DFT results

Task: estimate the HSE06+D3(BJ) result for monoclinic In8SbPAs6 [Cm] (remark: doubtful: it includes the strain energy of another functional's geometry).
Answer: ΔH_mix relative to In4PAs3 (Cm) and In4SbAs3 (Cm) 4.841 meV per atom